DFT results

According to PBEsol, Cu₃NiCo (Imm2, no. 44) has an atomic volume of 10.9 Å³/atom.
According to PBEsol, Pd₃Y₂Zn (P4/mmm, no. 123) (+1% biaxial strain in the (001) plane) has an atomic volume of 18.6 Å³/atom.
According to LDA, AgYO₂ (P6₃/mmc, no. 194) has an atomic volume of 15.6 Å³/atom.
According to PET-OMat-S (machine-learned potential), AlPdLa (Pnma, no. 62) has an atomic volume of 22.2 Å³/atom.